First-principles data

When the (001) surface of CaCuSn3 (Cmmm) (ending in half a plane of CaSn over CuSn2) is calculated with r²SCAN, the surface energy is 0.76 J/m². When migration of the $\mathrm{Zr_{Ti}}$–$\mathrm{V_{Ti}}$ pair in tetragonal titania (TiO$_{2}$) (I4$_{1}$/amd) (anatase, q = -4) is calculated with HSE06 (remark: The r2SCAN search in 96 sites also met a path whose top is at only about 2.0 eV), the migration barrier (in all three dimensions) is 2.70 eV and the top of the highest hop in which the guest moves is 2.86 eV. We ran DD-RSH-CAM on the O vacancy ($\mathrm{V_{O}}$) in KTP-type KSnO(PO$_{4}$) (site 4a at 0.24 0.54 0.68) and found that its transition level above valence band (+2/0) is 4.13 eV, its transition level below conduction band (+2/0) is 3.67 eV, its transition level above valence band (0/-1) is 6.38 eV, its transition level below conduction band (0/-1) is 1.42 eV, its transition level above valence band (-1/-2) is 6.54 eV and its transition level below conduction band (-1/-2) is 1.26 eV. When a (101)-oriented orthorhombic ScNiRu surface (Imma) (outermost layer Ni, subsurface Sc and, on the other side, outermost layer Sc, subsurface NiRu$_{2}$) is calculated with r²SCAN, the mean surface energy is 2.17 J/m² and the mean tensile surface stress averaged over directions is 2.8 N/m. We ran r2SCAN with HSE06 band edges on a vanadium-on-In substitution in tetragonal In$_{2}$MoO$_{6}$ (P4$_{2}$/mnm) (in the growth that favours it most) (remark: further charges may be stable; Its formation energy is below zero at every Fermi level, so either the crystal takes up this defect in bulk, or a competing phase that would limit it isn't listed) and found that its formation energy with Fermi level in mid gap is -2.42 eV. We ran r2SCAN with HSE06 band edges on the Sc vacancy ($\mathrm{V_{Sc}}$) in rhombohedral K$_{4}$Er$_{3}$ScO$_{8}$ (R-3m) (in the growth that favours it most) and found that its formation energy with Fermi level at valence band top (charge +1) is 4.14 eV, its formation energy with Fermi level at valence band top (charge -2) is 6.96 eV and its formation energy with Fermi level at valence band top (charge -3) is 9.06 eV. When a neutral Ge vacancy in FeGe (C2/m) (site 4i at 0.19 0 0.86, Ge-rich) is calculated with r²SCAN (remark: ends as Fe on Ge's site beside a vacancy of Fe), the unrelaxed formation energy is 1.66 eV and the change of net moment is 1 μB. When the (100) surface of cubic manganese(II) hexafluorotitanate (MnTiF$_{6}$) (Fm-3m) (outermost layer F, subsurface MnTiF$_{4}$, from the bulk band edges) is calculated with r2SCAN+U, the ionization potential is 7.70 eV.